Computed values

r²SCAN run on Cd2Pb4Te3Se3 in No. 5 finished: average distance between Se and its 6 nearest neighbours = 3.069 Å, average distance between Te and its 6 nearest neighbours = 3.190 Å
r²SCAN run on Y6Ga6Se2S in C2/m finished: average distance between Se and its 6 nearest neighbours = 2.932 Å, average distance between S and its 6 nearest neighbours = 2.882 Å
HSE06 run on Pb6SSe5 in No. 12 finished: average distance between Se and its 6 nearest neighbours = 3.078 Å
HSE06 run on SnMg3STe2Se in No. 8 finished: average distance between Se and its 6 nearest neighbours = 2.946 Å, average distance between Te and its 6 nearest neighbours = 2.992 Å
PBEsol run on SnGe3SeSTe2 in No. 6 finished: average distance between Se and its 6 nearest neighbours = 2.848 Å, average distance between S and its 6 nearest neighbours = 2.825 Å
HSE06 run on CdPb4Se2STe2 in No. 8 finished: average distance between Se and its 6 nearest neighbours = 3.028 Å, average distance between S and its 6 nearest neighbours = 2.974 Å
r²SCAN run on In2Ti8N4SeS in No. 44 finished: average distance between Se and its 6 nearest neighbours = 2.557 Å
r²SCAN run on InLaCa2Se2S2 in No. 10 finished: average distance between Se and its 6 nearest neighbours = 3.007 Å, average distance between S and its 6 nearest neighbours = 3.006 Å